Simulation summary

TiMoSe₄ in C2/m, 2D sheet, layer number N = 1 by r2SCAN+rVV10 => cleavage energy 0.37 J m-2